Simulation summary

formula  space group  functional  remark  enthalpy of formation [eV atom⁻¹]  measured
selenium trioxide  R-3c  LDA  doubtful: it includes the strain energy of another functional's geometry  -0.54  SeO3 (tetragonal, P-421c): formation enthalpy -167 kJ/mol
SrIr2O6  P-31m  MACE-MPA-0 (machine-learned potential)  -  -1.45  -
Ti2RuSi2  Immm  r2SCAN+SOC  -  -0.77  -
SrHg2In2  I4/mmm  r2SCAN+rVV10  -  -0.44  -
YLuH4S4Cl2  Pm  r2SCAN+rVV10  -  -1.37  -
HfMo2VC4  I4/mmm  r2SCAN+D3(BJ)-ATM+SOC  doubtful: it includes the strain energy of another functional's geometry  -0.34  -
CaHf2Ir2  I4/mmm  optB88-vdW  -  -0.86  -
HfTiAl6  P4/mmm  HSE06  doubtful: it includes the strain energy of another functional's geometry  -0.41  -
Sc2Ni2Si  Immm  SevenNet-l3i5 (machine-learned potential)  -  -0.74  -
platinum digermanide  Fm-3m  SCAN  -  -0.49  -
In2GaAlP4  P-4m2  r2SCAN  -  -0.48  -
In3PAsSb  Imm2  optB88-vdW  -  -0.16  -